Crystal  Theory  Remark  Result
Al(CH2CHCH2)(C2H5)2 on the Al/Co-terminated (110) surface of CoAl  detailed balance with unit sticking on rev-vdW-DF2  this method missed its lab check on binding energies; a bond is so stretched that an adsorbate may be little more than its pieces  log10 of the desorption rate constant in s⁻¹ (200 °C) -11.6; log10 of the desorption rate constant in s⁻¹ (300 °C) -6.4; log10 of the desorption rate constant in s⁻¹ (400 °C) -2.8
gas-phase conversion of PtCl2(CO)2 to Pt(SiHCl2)Cl(CO)2 via silylation by SiH2Cl2 with release of HCl  ωB97X-D3(BJ)  -  Pt-Si distance (new bond in the first product) 2.34 Å; Pt-Si Mayer bond order (new bond in the first product) 0.84; Hirshfeld charge on the Pt in the first product 0.20 e; H-Cl distance (new bond in the second product) 1.28 Å; H-Cl Mayer bond order (new bond in the second product) 0.99